r²SCAN+rVV10 predicts that an unsupported 2-cation-layer (111) slab cleaved from ferroelectric o-ZrO2 (Pca21) (P along c, adsorption of 1 OH⁻ on the P+ surface and 1 H⁺ on the P− surface per 46 Å²) (remark: not checked against measurements) has an effective coordination number in cation layer 1 (counted from the polarization's positive face) of 6.0 and an effective coordination number in cation layer 2 (counted from the polarization's positive face) of 5.8.